Calculated properties

DFT (r2SCAN) predicts that the (110) surface of TaWMoSi6 [I4mm] (6.8 Å film) has a DOS within ~0.2 eV of EF of 0.592 states/eV per atom.
HSEsol predicts that the (100) surface plane of K2NiF4-type Ca2SiO4 (film 7.1 angstroms in thickness) has an ionization energy of 5.01 eV.